## La-Mg-In compound La3Mg7In4 (C2/m)
r²SCAN+rVV10 results
volume: 26 Å³/atom

## barium scandium gallium oxide (Ba24Sc23GaO60) (Pm)
DFT-r2SCAN results
volume: 16 Å³/atom